Calculated properties

Crystal & Case & Method & Si-Cl distance of the newly formed bond in the product [Å] \\
\hline
Si(100)-(2×1), with one Cl on each dimer atom & etch step Cl(g) → Cl (on its neighbour Si), with the surface's Si-Si parted (the first reaction of Cl• near the Si-Si dimer bond of (*O)(*Si)(*SiCl)SiCl; O inserted in one of its back bonds), 1.18 nm² cell & r2SCAN+rVV10 & 2.10 \\